First-principles data

PET-OMat-S (machine-learned potential) gives Nb2 Ru9 Ta1 [P-3m1] (-2.4% biaxial (10-10) strain at constant perpendicular cell length) an energy relative to the unstrained structure of 35.00 meV atom⁻¹ and an average in-plane normal stress (+ tensile, − compressive) of -16.84 GPa.
PBE+D3(BJ) gives CdI2-type magnesium bromide [P-3m1] (biaxially strained by -1% in the (0001) plane) an energy relative to the unstrained structure of 1.353 meV atom⁻¹ and an average in-plane normal stress (+ tensile, − compressive) of -0.768 GPa.
MACE-MPA-0 (machine-learned potential) predicts that RhIr3O8 [Cmmm] (-1% biaxial strain in the (001) plane) has an energy relative to the unstrained structure of 2.574 meV atom⁻¹ and an average in-plane normal stress (+ tensile, − compressive) of -3.809 GPa.
DFT-PBE predicts that Nb1 Ru4 Ta1 Ti2 [P4/mmm] (+2% [110] uniaxial strain, lateral dimensions fixed) has an energy relative to the unstrained structure of 4.862 meV atom⁻¹ and a uniaxial stress (tension positive) of 5.296 GPa.